According to r2SCAN ΔSCF on r2SCAN+rVV10 geometries, a surface O atom (bonded to H and Zn, and to Al of the adsorbate; donating an H bond to O; 0.6 Å above the adsorbate-free surface's top heavy atom; one of 2 alike) beside reacted AlMe2Cl (split into C2H6Al (on O) and Cl (on Zn)) on hydroxylated w-ZnO(0001) with a bridging OH coverage of 5.6 nm⁻² (coverage 0.92 × 10¹⁴ cm⁻²) (remark: its lab check passed, but had no case like this; the slab has an unscreened polarization field; other products may be lower) has a screening component of the substrate-referenced oxygen 1s binding-energy shift of 1.39 eV.